DFT results

crystal & symmetry & case & theory & result \\
\hline
luzonite Cu3AsS4 & - & Mo_As, 1 in 4 & TM & DOS within ~0.4 eV of E_F 0.253 states/eV per atom \\
rhombohedral NiPtIr2La6 & R3, rhombohedral & H_i[0], 30-atom cell & r2SCAN+rVV10 & DOS within ~0.4 eV of E_F 0.710 states/eV per atom \\
ThIrAl & P31m & - & r2SCAN+rVV10 & DOS within ~0.4 eV of E_F 0.577 states/eV per atom \\
VWIr2 & P4/mmm & - & hybrid DFT (HSE06) & DOS within ~0.4 eV of E_F 0.584 states/eV per atom \\
orthorhombic Zn2AuPt5 & Pbam, orthorhombic & - & DFT (r2SCAN) & DOS within ~0.4 eV of E_F 0.714 states/eV per atom \\
Mg2LaPt2 & I4/mmm & - & DFT (PBEsol) & DOS within ~0.4 eV of E_F 0.468 states/eV per atom \\
trigonal In4Co2La3 & P3, trigonal & V_La[0], 27-atom cell & HISS & DOS within ~0.4 eV of E_F 0.301 states/eV per atom; spin polarization ratio near the Fermi energy -6.94 %; total spin moment m_s of the cell 7.943 μB; highest spin moment of any atom 2.009 μB \\
tetragonal AlPd9Mn2 & P4/mmm, tetragonal & - & DFT (PBEsol) & DOS within ~0.4 eV of E_F 0.849 states/eV per atom; spin polarization ratio near the Fermi energy 8.76 %; highest spin moment of any atom 3.860 μB \\